The Pt_Ga defect in indium gallium zinc oxide [R3m, rhombohedral] was studied in DD-RSH-CAM, where its distance from the Pt atom to its nearest neighbour, O (charge +2) equals 1.87 Å, its displacement of the Pt atom from the lattice site (charge +2) equals 0.09 Å, its distance from the Pt atom to its nearest neighbour, O (charge +1) equals 1.97 Å, its displacement of the Pt atom from the lattice site (charge +1) equals 0.01 Å, its distance from the Pt atom to its nearest neighbour, O (charge 0) equals 1.99 Å and its displacement of the Pt atom from the lattice site (charge 0) equals 0.22 Å.
the reaction C2H6* → C2H5* + H* on Si-terminated hexagonal MoSi2(10-11) was studied in RPBE//rev-vdW-DF2 (remark: the reactant is unbound in this method, so this means little), where its activation barrier from the adsorbed reactant equals 1.77 eV.
A surface Mo atom (bonded to 10 Mo, and to Cl of the adsorbate; level with the adsorbate-free surface's top heavy atom; one of 5 alike) beside reacted SiH2Cl2 (split into SiH2 (on Mo) and 2 × Cl (on Mo)) on clean (110) surface of molybdenum (surface coverage 0.89 nm⁻²) was studied in RPBE ΔSCF on r²SCAN+rVV10 geometries (remark: its lab check passed, but had no case like this; other products may be lower), where its core-level Mo 3d5/2 binding energy (from the Fermi level, calibrated to one measured line) equals 227.74 eV and its core-level Mo 3d5/2 binding-energy shift (relative to the substrate's own line) equals -0.16 eV.
Within HSE06 on r²SCAN+rVV10 geometries, polar orthorhombic (Pca21) ZrO2 with Y on 6.25% of the cation sites and Nb on 6.25% of the cation sites ((001) film at 0% biaxial strain, one quasi-random Zr28Y2Nb2O64 cell, uniform polarization reversal with the polar and spacer layers swapping roles) (remark: not checked against measurements) is found to have a switching barrier of 29.7 meV per formula unit.
Within HSE06, L12 Pt3Sn [Pm-3m] (r2SCAN structure) (remark: the lattice has imaginary phonons at 295 K in one or more functionals) is found to have a mean Fermi velocity of 4.04 ×10⁵ m/s.
Within r2SCAN, 1T-HfTe2 [P-3m1] (r2SCAN structure) (remark: without dispersion, so weakly bound layers or chains may lie too far apart; its Fermi surface is small, so slight doping could change this greatly; it has a gap, or nearly one, in some functional, so may be no metal; the lattice has imaginary phonons at 295 K in one or more functionals) is found to have a product ρλ of resistivity and mean free path (constant mean free path, along a) of 226 ×10⁻¹⁶ Ω m², a product ρλ of resistivity and mean free path (constant mean free path, along c) of 1250 ×10⁻¹⁶ Ω m² and a product ρλ of resistivity and mean free path (constant mean free path, from the conductivity's mean over directions) of 311 ×10⁻¹⁶ Ω m².
an isolated pair of neutral Ar and Cd atoms (lowest electronic state found, relative to the separate atoms) was studied in scalar-relativistic Hartree-Fock (remark: not checked against measurements), where its interaction energy (3.5 Å apart) equals 0.119 eV.
Within rev-vdW-DF2//r²SCAN+rVV10, the reaction Y* + pyridine(g) → Y(py)* (py = pyridine) at a top Y atom (originally bonded to 8 F) on (010) surface of YF3 (surface unit cell of 1.66 nm²) (remark: not checked against measurements) is found to have a reaction energy of the ligand's uptake of -1.00 eV.
Al(CH3) adlayer on the Ru(10-15) surface (1.35 nm² surface supercell) was studied in rev-vdW-DF2 (remark: not checked against measurements; at best metastable in rev-vdW-DF2), where its mean formation energy per adsorbate (7.4 per nm², against Al(s), CH4(g) and H2(g)) equals -1.36 eV and its mean formation energy per adsorbate (10.3 per nm², against Al(s), CH4(g) and H2(g)) equals -1.07 eV.
Within HSE06 on r²SCAN geometries, a Zn atom (bonded to 4 O at 1.95 to 2.17 Å) in amorphous In-Ga-Zn oxide (In:Ga:Zn = 1:1:2) (defect-free, quenched sample 4) (remark: such values missed their lab check; a learned potential made the glass) is found to have a quadrupole coupling C_Q of ⁶⁷Zn of 24.3 MHz.
Within optB86b-vdW, a parallel bilayer of ZrS2 on H-MoTe2 sliding from AbA BcA to AbA CaB stacking (site letters run upward, cations lowercase and anions uppercase, layers constrained to equal in-plane lattice constants) (remark: not checked against measurements; rough, as the gap is nearly or fully closed) is found to have a change in the electrostatic potential step (vacuum above minus below) of 23.1 mV and a switchable 2D polarization (half the magnitude of the change in the vertical dipole per area) of 0.102 pC/m.
Interstitial Zr diffusion in A-lanthana (path: the lowest for long-range travel within one plane, charge +4) was studied in r2SCAN (remark: not checked against measurements), where its migration barrier equals 1.25 eV, its migration volume (positive if pressure raises the barrier) equals 5.8 Å³, its slope of the migration barrier with tensile biaxial strain in the (001) plane equals -62 meV/%, its slope of the migration barrier with tensile strain under uniaxial stress along [100] (minimum over orientations) equals -47 meV/% and its slope of the migration barrier with tensile strain under uniaxial stress along [100] (maximum over orientations) equals 12 meV/%.
Within r2SCAN, an O atom (bonded to 4 In; 3.21 Å from the defect) at interstitial H (charge +1; as a hydroxyl; nearest metals In at 2.6 Å, In at 2.7 Å, In at 2.8 Å, Ga at 2.9 Å and In at 3.5 Å) in amorphous oxide of In and Ga in the atomic ratio 3:1 (remark: not checked against measurements; a learned potential made the glass; without the cell's charged background, about 0.2 eV higher per unit of positive charge; with the core hole its sign may differ) is found to have an initial-state O 1s binding-energy shift (relative to its element's mean in the defect-free film) of 0.31 eV and an initial-state O 1s binding-energy shift (relative to the same atom without the defect) of 0.10 eV.
an extra N atom in amorphous TiSi (in one cell, at the highest saddle of the easiest endless path, with nearby atoms Ti 1.93, Si 1.95, Si 2.01, Ti 2.02, Ti 2.04 Å away, without zero-point energy) was studied in RPBE on rescaled r²SCAN geometries (remark: not checked against measurements; a site's energy may be too low, if the glass itself settled; for H in metallic glasses such barriers are mostly above the measured ones; a learned potential made the glass), where its activation energy of diffusion equals 1.85 eV.
Within PBEsol on HSE06 geometries, Pt on Si's site in diamond cubic Si [Fd-3m] (charge -1, spin 1/2, about C1 symmetry, nucleus: Si with 4 Si at 2.35 to 2.38 Å, 3.76 Å from the atom with the most spin) (remark: not the lowest state that a search found; the ground state is unsure; rough, as it's sensitive to the k-mesh; the isotropic part lacks core polarization) is found to have an isotropic ²⁹Si hyperfine coupling a of -13.6 MHz and an axial ²⁹Si hyperfine coupling b (A∥ = a + 2b) of -2.23 MHz.
Within rev-vdW-DF2, SiF adlayer on the Pt(111) surface (1.29 nm² surface supercell) (remark: the surface itself rearranges) is found to have a mean formation energy per adsorbate (7.0 per nm², against HF(g), SiH4(g) and H2(g)) of -3.23 eV.